SiCl adsorbed on Si-terminated Mo3Si(110) precovered with 8.9 C per nm², 1.35 nm² cell by optB88-vdW//rev-vdW-DF2 (remark: the same calculation in rev-vdW-DF2 missed its lab check on clean surfaces; the surface itself rearranges; the layer rearranges into a higher form than its reference, and a lower one may exist; may include a further rebuilding of the surface; the clean surface was searched harder than the layer) => change in adsorption energy from the clean surface (positive if weaker) 0.62 eV
atomic H adsorbed on Al-terminated RuAl(100) precovered with 22.3 O per nm², 1.07 nm² cell by r2SCAN+rVV10//rev-vdW-DF2 (remark: the same calculation in rev-vdW-DF2 missed its lab check on clean surfaces; the surface itself rearranges; may include a further rebuilding of the surface; the clean surface was searched harder than the layer) => change in adsorption energy from the clean surface (positive if weaker) -0.04 eV
H$_{2}$O adsorbed on the Ir(211) surface with 1.6 preadsorbed Cp ligands per nm², 1.82 nm² surface supercell by RPBE//rev-vdW-DF2 (remark: the same calculation in rev-vdW-DF2 missed its lab check on clean surfaces; the clean surface's cell may differ in width) => change in adsorption energy from the clean surface (positive if weaker) 0.12 eV
Co(CO)3(NO) adsorbed on Co/Si-terminated CoSi(100) precovered with 4.3 I per nm², 1.17 nm² cell by RPBE//rev-vdW-DF2 (remark: the same calculation in rev-vdW-DF2 missed its lab check on clean surfaces; the surface itself rearranges; an adsorbed state may be short-lived; a pose with a barely broken bond is lower; it may split as it lands) => change in adsorption energy from the clean surface (positive if weaker) 1.16 eV
Zn(C$_{2}$H$_{5}$)$_{2}$ on I-precovered Mo(110) (5.3 I/nm²), 1.12 nm² surface supercell by rev-vdW-DF2 (remark: this method missed its lab check on clean surfaces; an adsorbed state may be short-lived; it may split as it lands) => change in adsorption energy from the clean surface (positive if weaker) 0.80 eV
H$_{2}$ adsorbed on Si-terminated PtSi(011) (b < a < c) precovered with 15.8 Si nm⁻², 1.58 nm² surface supercell by rev-vdW-DF2 (remark: this method missed its lab check on clean surfaces; an adsorbed state may be short-lived; the search may have missed a lower arrangement of the layer) => change in adsorption energy from the clean surface (positive if weaker) -0.02 eV
BH$_{2}$ on the Rh(211) surface at a hexafluoroacetylacetonate precoverage of 1.7 nm⁻², 1.78 nm² cell, hfac: hexafluoroacetylacetonate by r2SCAN+rVV10//rev-vdW-DF2 (remark: the same calculation in rev-vdW-DF2 missed its lab check on clean surfaces; the layer has a lower arrangement that the search missed; the search may have missed a lower arrangement of the layer; the slab's lower magnetic state isn't used; the clean surface's cell may differ in width) => change in adsorption energy from the clean surface (positive if weaker) 0.11 eV
ZnCl$_{2}$ on Zn-precovered Ru(0001) (15.7 Zn/nm²), 1.02 nm² surface supercell by RPBE//rev-vdW-DF2 (remark: the same calculation in rev-vdW-DF2 missed its lab check on clean surfaces; an adsorbed state may be short-lived) => change in adsorption energy from the clean surface (positive if weaker) 0.67 eV
Al(C$_{2}$H$_{5}$)$_{3}$ adsorbed at Al/Ni-terminated NiAl(110) with 1.2 nm⁻² of pre-adsorbed iPr-amd, 1.64 nm² cell, iPr-amd: N,N'-diisopropylacetamidinate by RPBE//rev-vdW-DF2 (remark: the same calculation in rev-vdW-DF2 missed its lab check on clean surfaces; the layer rearranges into a higher form than its reference, and a lower one may exist; the clean surface's cell may differ in width) => change in adsorption energy from the clean surface (positive if weaker) 1.39 eV
MoI$_{4}$ on tetragonal MoSi$_{2}$(112), Si-terminated, precovered with N(CH$_{3}$)$_{2}$ (4.0 nm⁻²), 1.24 nm² surface supercell by rev-vdW-DF2 (remark: this method missed its lab check on clean surfaces; it may split as it lands; an adsorbed state may be short-lived; it binds differently on the clean surface) => change in adsorption energy from the clean surface (positive if weaker) 2.83 eV
RhCl adsorbed on Si-terminated MnP-structured RhSi(011) (b < a < c) precovered with 3.8 Cl nm⁻², 1.58 nm² surface supercell by optB88-vdW//rev-vdW-DF2 (remark: the same calculation in rev-vdW-DF2 missed its lab check on clean surfaces; an adsorbed state may be short-lived) => change in adsorption energy from the clean surface (positive if weaker) -0.02 eV
SiH3SiHSiH3 adsorbed on Ru/Si-terminated CsCl-type RuSi(110) precovered with 6.2 CO per nm², 0.97 nm² surface supercell by optB88-vdW//rev-vdW-DF2 (remark: the same calculation in rev-vdW-DF2 missed its lab check on clean surfaces; an adsorbed state may be short-lived; a bond is so stretched that an adsorbate may be little more than its pieces) => change in adsorption energy from the clean surface (positive if weaker) 1.73 eV
TiCl$_{4}$ on H-covered, Si-terminated TiSi$_{2}$(111) (C54 phase, H coverage 17.6 nm⁻²), 1.36 nm² surface supercell by r2SCAN+rVV10//rev-vdW-DF2 (remark: the same calculation in rev-vdW-DF2 missed its lab check on clean surfaces; the surface itself rearranges; the layer has a lower arrangement that the search missed; the search may have missed a lower arrangement of the layer; may include a further rebuilding of the surface; it binds differently on the clean surface) => change in adsorption energy from the clean surface (positive if weaker) 0.31 eV
Al(CH3)2Cl adsorbed on Al-terminated θ-CuAl2(001) precovered with 3.8 (Cp) per nm², 1.83 nm² surface supercell by RPBE//rev-vdW-DF2 (remark: the same calculation in rev-vdW-DF2 missed its lab check on clean surfaces; the surface itself rearranges; an adsorbed state may be short-lived; the search may have missed a lower arrangement of the layer; the clean surface's cell may differ in width; it binds differently on the clean surface) => change in adsorption energy from the clean surface (positive if weaker) 0.50 eV
adsorbed WOF$_{4}$ on tetragonal WSi$_{2}$(112) (Si termination, 6.4 Cl/nm² preadsorbed), 1.24 nm² surface supercell by r2SCAN+rVV10//rev-vdW-DF2 (remark: the same calculation in rev-vdW-DF2 missed its lab check on clean surfaces; the surface itself rearranges; the layer has a lower arrangement that the search missed; may include a further rebuilding of the surface; it binds differently on the clean surface) => change in adsorption energy from the clean surface (positive if weaker) 0.01 eV
AlCl₃ adsorbed on the mixed aluminum/cobalt-terminated (110) face of CoAl already covered with 3.3 PF₃ species per square nanometer, lateral cell area: 0.91 nm² by r2SCAN+rVV10//rev-vdW-DF2 (remark: the same calculation in rev-vdW-DF2 missed its lab check on clean surfaces; an adsorbed state may be short-lived; it may split as it lands; the slab's lower magnetic state isn't used) => change in adsorption energy from the clean surface (positive if weaker) -0.23 eV
SiH$_{4}$ on CoSi$_{2}$(111), Si-terminated, precovered with iPr-dad (0.7 nm⁻²), 1.49 nm² cell, iPr-dad: 1,4-diisopropyl-1,4-diazabutadiene by r2SCAN+rVV10//rev-vdW-DF2 (remark: the same calculation in rev-vdW-DF2 missed its lab check on clean surfaces; the clean surface's cell may differ in width) => change in adsorption energy from the clean surface (positive if weaker) -0.05 eV
AlH3(N(CH3)3) adsorbed on Al/Sc-terminated Al3Sc(111) precovered with 5.2 I per nm², 1.16 nm² surface supercell by RPBE//rev-vdW-DF2 (remark: the same calculation in rev-vdW-DF2 missed its lab check on clean surfaces; the layer rearranges into a higher form than its reference, and a lower one may exist; an adsorbed state may be short-lived; it may split as it lands) => change in adsorption energy from the clean surface (positive if weaker) 0.86 eV
Al(C$_{2}$H$_{5}$)$_{3}$ on Al-terminated γ-TiAl(110) with 6.6 I nm⁻² preadsorbed, 1.37 nm² surface supercell by rev-vdW-DF2 (remark: this method missed its lab check on clean surfaces; the surface itself rearranges; an adsorbed state may be short-lived; it may split as it lands; may include a further rebuilding of the surface; it binds differently on the clean surface) => change in adsorption energy from the clean surface (positive if weaker) 0.41 eV
SiH3SiHSiH3 adsorbed on Ni-terminated δ-Ni2Si(100) (axes b < a < c) precovered with 5.7 Cl per nm², 1.05 nm² cell by optB88-vdW//rev-vdW-DF2 (remark: the same calculation in rev-vdW-DF2 missed its lab check on clean surfaces; a bond is so stretched that an adsorbate may be little more than its pieces; an adsorbed state may be short-lived) => change in adsorption energy from the clean surface (positive if weaker) 1.95 eV